Computed values

When a free-standing (001) film of 6 cation layers cut from monoclinic (P21/c) Hf0.5Zr0.5O2 (Hf and Zr in alternate planes, with 1 × (3 O replaced by 2 N) on each face per 27 Å² cell) is calculated with r2SCAN+rVV10 (remark: not checked against measurements), the magnitude of the difference between its faces' vacuum levels is 0.04 eV.
We ran r2SCAN+rVV10 on a T-phase (P42/nmc) ZrO2 (101) film with 8 layers of metal ions and vacuum on both sides (indices w.r.t. 3.6×3.6×5.2 Å cell, O swapped for 2 F on both sides, 4× per side per 45 Å²) (remark: not checked against measurements; it may have no barrier to the lower form; only metastable) and found that its magnitude of the difference between its faces' vacuum levels is 0.85 eV and its change in ionisation energy from the bare film (from the bulk band edge, mean of both faces) is 1.18 eV.